* N in a subsurface interstitial site of stepped Ru(10-15), N adlayer at 4.9 at./nm² (5 at./cell), most weakly held atom buried at its energetically preferred site no more than 2.15 Å down, rest of the layer still on the surface: rev-vdW-DF2 largest shift in a host atom's position caused by all nitrogen atoms in the cell 0.85 angstrom, substrate deformation energy per supercell caused by all its N atoms 2.49 eV
* the transition state for diffusion of F into the Rh(110) surface, 1.6 F atoms/nm², between its most stable site on the surface and that up to 2.15 Å deep: rev-vdW-DF2 (remark: the saddle leads to a state with a displaced host atom) largest atomic displacement in the host lattice 2.43 angstrom, host deformation energy 2.79 eV